First-principles data

Calculations on the (010) surface plane of Pb4Se2SnTe3 [Imm2, orthorhombic] (9.5 Å thick) with HISS (remark: doubtful: it includes the strain energy of another functional's geometry) yield an E_surf of 0.20 J/m2. Calculations on a La-for-Ca substitution (next to 1 Ca, 12 Pt and 3 Sr) in ordered Sr0.25Ca0.75Pt2 [Cm, monoclinic] (1/9 substitution) with r2SCAN-L (remark: doubtful: it includes the strain energy of another functional's geometry) yield a ΔE_sub of -0.44 eV. Calculations on AsAu2RbS4 [I222, orthorhombic] with PET-OMAD-S+D3(BJ) (machine-learned potential) (remark: doubtful: it relaxed to a cell whose proportions differ from the given one's by over 8%) yield a heat of formation of -0.36 eV/atom. Calculations on Au3Se4V [P-43m, cubic] with RS-DDH yield a calculated largest gap near E_F of 1.249 eV and a calculated ε(lowest unoccupied) − ε(highest occupied) of 1.249 eV.